Crystal & System & Functional & Remark & Result \\
\hline
one added water molecule (whole or as two hydroxyls) in amorphous In-Ga-Zn oxide (In:Ga:Zn = 2:1:2) & at a site beside a void where it rests at charge 0 as two hydroxyls, with O bonded to In at 2.19 Å, Zn at 2.24 Å, In at 2.28 Å, and O bonded to Zn at 2.07 Å, Zn at 2.15 Å, In at 2.23 Å & DFT-r2SCAN & a learned potential made the glass; not checked against measurements, and a related check on crystals missed; one site in one model & energy as two hydroxyls less that as the whole molecule -0.11 eV \\
gas-phase dissociative ionization e⁻ + Si(NMe2)2(NEtMe) → Si(NMe2)(NEtMe) + NMe2⁺ + 2 e⁻ & - & r2SCAN-D4//ωB97X-D3(BJ) & not checked against measurements; a ground state's spin is unsure; the ion is taken intact, though it has a lower isomer & thermochemical threshold energy at 0 K 10.62 eV \\
polar orthorhombic Hf$_{0.75}$Zr$_{0.25}$O$_{2}$ (space group 29) with cation-site Sr at 6.25% and compensating O vacancies on 3.12% of the O sublattice & stress-free, one quasi-random Hf23Zr7Sr2O62 cell & DFT-HSE06 & - & mean static permittivity (at fixed strain) 22.2; static permittivity along the long axis a (at fixed strain) 20.4; static permittivity along b (at fixed strain) 22.3; static permittivity along the polar axis c (at fixed strain) 23.8 \\
antipolar orthorhombic (Pbca) HfO2 with Er on 12.5% of the cation sites and compensating vacancies on 3.12% of the O sites & stress-free, one quasi-random Hf28Er4O62 cell & HSE06 on r2SCAN+rVV10 geometries & not checked against measurements; 4f levels left out & highest filled level relative to the polar Pca21 phase's (aligned at the anions) -0.08 eV; lowest empty level relative to the polar Pca21 phase's (aligned at the anions) -0.04 eV \\
rutile (110) TiO$_{2}$/ZrO$_{2}$ SL & 1 and 1 cation planes in turn, stress-free, space group Pc, the ideal rutile cell's axes a ≤ b & PBEsol on r2SCAN+rVV10 geometries & not checked against measurements & mean Born effective charge of Ti along a 5.18 e; mean Born effective charge of Ti along b 5.18 e; mean Born effective charge of Ti along c 6.56 e; mean Born effective charge of Zr along a 5.89 e; mean Born effective charge of Zr along b 5.89 e; mean Born effective charge of Zr along c 6.37 e \\
α-cristobalite SiO2(101) with 4.9 single silanols per nm² & etch step (*O)SnF3 + HF(g) + H2O(g) → *OH + H2O(g) + SnF4(g) (HF breaking the last Sn-O back bond, with H2O as the proton's relay; once the site has reacted with 2 HF; Sn in place of the reacting Si atom; the site also has a dative bond to *OH), 1.63 nm² cell & HSE06-D3(BJ)//r2SCAN+rVV10 with a ωB97M-V cluster correction & not checked against measurements; a lower adsorbed state, with the proton already passed, may exist; a proton is already shared or passed in the adsorbed state & co-adsorption energy of both molecules before reaction (negative if bound) -1.49 eV \\
non-crystalline Ga$_{2}$O$_{3}$ & Ga atom (bonded to 4 O; 3.61 Å from the defect) at interstitial H (charge +1; as a hydroxyl; nearest metals Ga at 2.4 Å, Ga at 2.5 Å, Ga at 2.5 Å, Ga at 2.7 Å and Ga at 2.8 Å) & HSE06 on r2SCAN geometries & such values missed their lab check; a learned potential made the glass & quadrupole coupling C_Q of ⁷¹Ga -29.7 MHz \\
the reaction CH3OH* → CH3* + OH* on Al-terminated Al3Ti(110) & - & rev-vdW-DF2 & - & C-O distance in the transition state (breaking bond) 1.97 Å; magnitude of the transition state's imaginary frequency (rigid slab) 545 cm-1; net Bader charge on the adsorbate in the transition state -0.58 e; zero-point correction to the forward barrier -0.14 eV \\
solution-phase equilibrium C$_{3}$H$_{6}$NO$_{2}$⁻ + [Co(H$_{2}$O)$_{6}$]²⁺ ⇌ [Co(C$_{3}$H$_{6}$NO$_{2}$)(H$_{2}$O)$_{4}$]⁺ + 2 H$_{2}$O (solvent: water) & ligand, in any protonation state: β-alaninate & r2SCAN-D4/SMD//B3LYP-D4 with 12 explicit outer waters & the same calculation in ωB97M-V/SMD missed its lab check; the method's mean absolute error on like measurements is 1.9 log units & log10 of the binding constant at 25 °C 8.0 \\
Ga–N bond cleavage in GaCl$_{2}$(H$_{2}$O)-NH$_{2}$ (a cluster model of GaN) by OH⁻ in aqueous solution & 3 further explicit waters, etchant at 1 mol/L, hydrolysis & PBE0-D3(BJ)/SMD//B3LYP-D4 & this method missed its lab check; includes the metal's uptake of water; the metal may hold too few waters & Gibbs energy of the reactant complex relative to the separated reactants (25 °C) -22.3 kJ/mol; Gibbs energy of the transition state relative to the separated reactants (Ga-N breaks, 25 °C) 3.0 kJ/mol; Gibbs energy of the product complex relative to the separated reactants (25 °C) -17.0 kJ/mol \\
anatase (titanium dioxide) & F$_\text{i}$ defect, with the pure elements as reservoirs & r2SCAN with HSE06 band edges & a lower state may be missing; the guest may have taken a host atom's site; not checked against measurements & formation energy with Fermi level in mid gap -0.74 eV; most stable charge with Fermi level in mid gap 1 e \\
reaction Al(Me-amd)(C2H5)2* → Al(Me-amd)(C2H5)* + C2H5* on Al-terminated RuAl(100) & Me-amd: N,N'-dimethylacetamidinate & rev-vdW-DF2 & - & Al-C distance in the transition state (breaking bond) 3.53 Å; magnitude of the transition state's imaginary frequency (rigid slab) 29 cm-1; net Bader charge on the adsorbate in the transition state -2.09 e; zero-point correction to the forward barrier -0.08 eV \\
substitutional F at the O site in low-density amorphous InGaZnO$_{4}$ (ρ = 5.53 g/cm³) & at an O site originally bonded to Zn at 2.07 Å, In at 2.09 Å, In at 2.15 Å, Zn at 2.17 Å, Fermi level at the conduction band minimum, against ½F2 and ½O2 & DFT-HSE06 & a learned potential made the glass; not checked against measurements; one site in one model & formation energy (charge +1) -0.91 eV \\
pristine NiAl(110) & reaction RuCp2 → Ru(C5H5)* + C5H5* (RuCp2 = bis(cyclopentadienyl)ruthenium), 0.92 nm² cell, gas at 10 Pa & transition-state theory on r2SCAN+rVV10 & this method missed its lab check on sticking probabilities; a higher saddle may lie on the way; a lower path may exist; other bonds change too; the product can fall back, so it assumes a further step that takes 1 s; the saddle covers only part of the step; with estimated vibrations & log10 of the net rate per site in s⁻¹, ignoring competing reactions (150 °C) -10.2; log10 of the net rate per site in s⁻¹, ignoring competing reactions (250 °C) -8.2; log10 of the net rate per site in s⁻¹, ignoring competing reactions (350 °C) -6.8; log10 of the net rate per site in s⁻¹, ignoring competing reactions (450 °C) -6.7 \\
pseudomorphic In0.5Al0.5As on In0.5Ga0.5As(001) & mean line of the regular In atoms inside the In0.5Ga0.5As in a stack & PBEsol ΔSCF on HSE06 geometries & one small model of the interface; the alloy is an ordered stand-in & difference of the In 3d binding energy from that of gaseous InCl3 (the solid's counted from the valence band maximum of In0.5Ga0.5As, and the gas's from the vacuum level) -9.03 eV \\
homogeneous gas reaction RhCl(CO)$_{2}$ + SiF$_{2}$ → Rh(SiClF$_{2}$)(CO)$_{2}$ (bond insertion) & - & r2SCAN-D4//ωB97X-D3(BJ) & the same calculation in ωB97M-V missed its lab check on transition metals' reaction enthalpies & reaction enthalpy at 298 K -237.5 kJ/mol \\